Calculated properties

| Compound | Space group | Theory | Calculated band gap Eg [eV] |
|---|---|---|---|
| AgBS2 | I-42d | DFT-HSE06 | 2.97 |
| As2Te2O9 | R-3c | DFT-HSE06 | 3.63 |